First-principles data

1. beta-Si3N4 in P63/m, No. 176, started as P63/m: PET-OMAD-S (machine-learned potential) compression modulus 236 GPa; vs observed: bulk modulus 234 GPa (β)